First-principles data

SevenNet-0 (machine-learned potential) run on Hf2TiTaN in P4/mmm finished: K0 = 146 GPa
PBEsol run on Y₂HfGa₅ in I4mm finished: K0 = 88 GPa
HSE06+D3(BJ) run on AgGaP2Se6 in C2 finished: K0 = 36 GPa
PET-MAD-S 1.6 (machine-learned potential) run on Ra₂SrHf₂O₇ in I4/mmm finished: K0 = 120 GPa
PBEsol run on Y₄Te₃S₄ in C2/m finished: K0 = 55 GPa
PBEsol run on CaZrN₂ in R-3m finished: K0 = 175 GPa
MACE-MPA-0 (machine-learned potential) run on AgBi₃O₆ in P2/m finished: K0 = 80 GPa
SevenNet-l3i5 (machine-learned potential) run on LaCoNiGa5 in Imm2 finished: K0 = 92 GPa